crystal	space group	system	functional	remark	result
Ir4Pt5	I4/mmm	(100) surface, 12.4 Å film	PBEsol	-	surface energy 2.53 J m-2
SnGeSe3	P2_1/c	-	HSE06	doubtful: it includes the strain energy of another functional's geometry	ΔH_f -0.36 eV atom⁻¹
C11b AlCr2	I4/mmm	chromium-site calcium (CaCr), 1 in 18	r2SCAN	-	unit cell dimension a 2.984 Å; cell parameter along the c axis 8.705 Å; mean dopant-site bond length (CN = 4) 2.574 Å; ΔV/V (per-atom volumes) 4.621 %
Ru2NiCuLa2Ge4	C222	-	BEEF-vdW	-	volume per atom 18.8 A^3/atom
Al5NiY	P4/mmm	-	PET-OMat-S (machine-learned potential)	-	c44 55.98 GPa; Voigt-Reuss-Hill Poisson ratio ν_VRH 0.210
Ti2RhCuAl8	P4/mmm	-	r2SCAN	-	DOS near E_F (about ±0.4 eV) 0.495 states/eV per atom
Sr2PdNiAs4	Pm	Cd substituting for Pd, 1 in 4	SevenNet-0 (machine-learned potential)	-	substitution energy E_sub 1.12 eV
CrRh2	P-62m	-	r2SCAN	-	DOS near E_F (about ±0.2 eV) 1.092 states/eV per atom